Computed values

[r2SCAN+rVV10] NbOI2-type monolayer NbOI2, biaxial strain ε = -4%, zero polar displacement, lattice fixed to that of the polar phase (remark: not checked against measurements; it has no polar well): energy relative to the polar form = 0.0 meV per 8-atom cell
[r2SCAN+rVV10] ML NbOBr2 (structure type: NbOI2), lowest form kept from a search in a 1×1 cell, on the polar form's lattice, space group P2/m (remark: not checked against measurements; only roughly relaxed, and may have returned to the polar or another known form): energy relative to the polar form = 7.00 meV per 8-atom cell, magnitude of the electrostatic potential step across it = 0.000 V, thickness between its outer atomic planes = 4.21 Å
[DFT-PBEsol] an NbOI2-type monolayer of NbOCl2, at +1% biaxial strain, in a form with the cell's two metals shifted opposite ways, on the polar form's lattice (remark: not checked against measurements): energy relative to the polar form = 11.42 meV per 8-atom cell